Simulation summary

bare Co(0001) slab, surface Co atom (bonded to 9 Co, and to F of the adsorbate; 0.1 Å above the adsorbate-free surface's top heavy atom; one of 7 alike) beside reacted SF6 (split into F4S (on Co) and 2 × F (on Co)), surface coverage 1.19 nm⁻²; r²SCAN ΔSCF on r²SCAN+rVV10 geometries (remark: its lab check passed, but had no case like this; other products may be lower; about the mean of a spin-split line); core-level Co 2p3/2 binding-energy shift (relative to the substrate's own line) -0.12 eV; initial-state part of the Co 2p3/2 shift (relative to the substrate's own line) -0.17 eV; final-state (screening) part of the Co 2p3/2 shift (relative to the substrate's own line) 0.05 eV